DFT results

Cu4MnTe4 in I-42m, #121, Fe_Mn, 1 in 4; sX-LDA; net spin moment of the cell 14.81 μB; largest spin moment on one atom 4.594 μB
stannite Cu2CoSnSe4, Pb_Cu, 1 in 8; HSE12s (remark: doubtful); net spin moment of the cell 0.000 μB; largest spin moment on one atom 2.633 μB
MnGaGe in P4/nmm, Sn substituting for Ga, 1 in 8; PBEsol (remark: doubtful); net spin moment of the cell 12.28 μB
Al6PAs5 in Cm, #8, Al_As^× (site 2 of 3), 36-atom cell; rSCAN (remark: doubtful); net spin moment of the cell 1.999 μB
ZnTe in F-43m, Ge substituting for Te, 1 in 16; PBEsol (remark: doubtful: the moment doesn't fit the electron count, so bands are partly filled on this k-mesh); net spin moment of the cell 0.889 μB; largest spin moment on one atom 0.151 μB
SrBi2O6 in P-31m, Na substituting for Bi, 1 in 6; vdW-DF-cx; net spin moment of the cell 4 μB; largest spin moment on one atom 0.557 μB
Y3Fe4B4C3 in I4/mmm, #139, F_B (site 1 of 2), 12.5% F; HISS; net spin moment of the cell 17.27 μB; largest spin moment on one atom 2.740 μB
β-TeO3, P_Te, 1 in 8; LDA; net spin moment of the cell 1 μB; largest spin moment on one atom 0.097 μB
Sr2SnO4 in Cmce, #64, Cd_Sn, 1 in 4; MS1; net spin moment of the cell 2 μB; largest spin moment on one atom 0.272 μB
2H-SiC in P63mc, Au substituting for Si, 6.25% Au; LDA (remark: doubtful: the moment doesn't fit the electron count, so bands are partly filled on this k-mesh); net spin moment of the cell 1.281 μB; largest spin moment on one atom 0.166 μB
In7AlAs5Sb3 in Pm, #6, V_In^× (site 7 of 7), 32-atom cell; PBEsol (remark: doubtful); net spin moment of the cell 0.217 μB; largest spin moment on one atom 0.023 μB
Rb2FeI4 in P2_1, #4, V_Rb^× (7-fold site), 28-atom cell; PBEsol; net spin moment of the cell 17 μB; largest spin moment on one atom 3.411 μB